DFT results

According to B3LYP-D4/C-PCM with no outer waters, [TiO(H<sub>3</sub>SiO<sub>4</sub>)<sub>2</sub>(H<sub>2</sub>O)<sub>3</sub>] in aqueous solution (distorted octahedral, singlet, ligand bound by 2 O, protonated at O ×6; ligand, in any protonation state: silicate) has a d<sub>min</sub>(Ti–O_ligand) of 1.905 Å, a longest bond length from Ti to the ligand's O of 1.910 Å, a Ti–O(oxo) bond distance of 1.651 Å, a shortest titanium–water bond length of 2.167 Å and a maximum Ti–O(water) bond length of 2.650 Å.